Computed values

| Crystal | Symmetry | System | Theory | Result |
|---|---|---|---|---|
| TaLiO3 | Cmcm | oxygen-site nitrogen (next to 2 Li and 1 Ta), sublattice concentration 1/18 | HSE06@PBE | computed gap between filled and empty levels 2.333 eV; net spin moment of the cell 1 μB; largest spin moment on one atom 0.255 μB |
| Rb5CoTeO2 | P4/mmm | - | DSH | computed gap between filled and empty levels 1.568 eV; largest spin moment on one atom 2.332 μB |
| In6N2P3As | Cm | neutral phosphorus monovacancy (site 1 of 2), 36-atom supercell | PBEsol+D3(BJ) | computed gap between filled and empty levels 0.000 eV |
| Ga7PAs5Sb | P1 | gallium-site lead (site 3 of 7), sublattice concentration 1/14 | PBEsol | computed gap between filled and empty levels 0.000 eV |
| Nb5TaAsP5 | P1 | - | HSE06 | computed gap between filled and empty levels 0.000 eV |
| SnSi3 | P1 | neutral silicon monovacancy (site 2 of 6), 32-atom supercell | HSE06 | computed gap between filled and empty levels 0.000 eV |
| In4NPAs2 | Pmm2 | Al substituting for In (next to 1 N), 1 in 16 | HSE06 | computed gap between filled and empty levels 0.000 eV |
| Sn3Pb5S4Se4 | Pmm2 | tin-site gallium (site 3 of 3), sublattice concentration 1/6 | LDA | computed gap between filled and empty levels 0.000 eV |